Compound, Functional, Remark, Result
"single W atom on Se-deficient freestanding monolayer InSe, one Se atom removed from the top surface", r2SCAN+rVV10, "this method missed its lab check; may not be converged; the highest hop lies on one face, not in the crossing", "saddle-point energy for passing through, measured from the free-atom limit -1.71 eV; energy change on moving one W atom from the bulk to the transition state for crossing the sheet 6.65 eV; transition-state energy of through-layer migration, adatom on the pristine layer as reference -0.50 eV"
one Ni atom on substrate-free monolayer 1H-MoSe2 with an isolated O_Se point defect in the top Se sublayer, HSE06+rVV10 on r2SCAN+rVV10 geometries, the same calculation in r2SCAN+rVV10 missed its lab check; the path crosses beside the opening, "saddle-point energy for passing through, measured from the free-atom limit -0.62 eV; transition-state energy of through-layer migration, adatom on the pristine layer as reference 1.35 eV"
Hf adatom on a free-standing h-BN monolayer with a 21.8° 5-7 grain boundary with B-B bonds, HSE06+rVV10 on r2SCAN+rVV10 geometries, the same calculation in r2SCAN+rVV10 missed its lab check; an electronic state is unsure, "saddle-point energy for passing through, measured from the free-atom limit 1.20 eV; transition-state energy of through-layer migration, adatom on the pristine layer as reference 1.98 eV"
one Ag atom on free-standing pristine monolayer 1T-HfS2, HSE06+rVV10 on r2SCAN+rVV10 geometries, the same calculation in r2SCAN+rVV10 missed its lab check; may not be converged, "saddle-point energy for passing through, measured from the free-atom limit 2.21 eV"